{"formula": "MgO", "sg": "Fm-3m", "case": "N on O's site next to N on O's site, charge -1, spin 1/2, about D2h symmetry, nucleus: O with 6 Mg at 2.05 to 2.16 Å, 3.02 Å from the atom with the most spin, mean of 4 alike", "xc": "r²SCAN on HSE06 geometries", "remark": "in a test radical the isotropic part was over 25% off the all-electron value", "¹⁷O isotropic hyperfine coupling constant [MHz]": 3.15, "A_dip(¹⁷O) (A∥ = A_iso + 2A_dip) [MHz]": -0.36}
{"formula": "C_O with added H near the a-SiO₂/a-InGaZnO₄ interface", "case": "depth in a-InGaZnO₄ = 4.0 Å, relative to interface 1", "xc": "r²SCAN", "remark": "one site in one model; includes a wider rearrangement of the stack; an unsure charge correction; its depth differs with its charge; not checked against measurements", "energy gain on capture of a free H atom (positive if bound) without change of the charge state +4 [eV]": 0.52}